compound, symmetry, system, functional, remark, net magnetization [μB/atom]
tetragonal PbNi₂Sn₂O₇, I4/mmm, -, DFT (LDA), not the ground state, 0.3
trigonal WVS₃Se, P3m1, +0.5% (0001) biaxial strain, PBEsol+SOC, -, 0.1
trigonal TaCrSiC₃, P3m1, -, DFT (r2SCAN), -, 0.4
cubic Co₇Al, Fm3̄m, +0.75% uniaxial deformation along [001], DFT (LDA), -, 1.2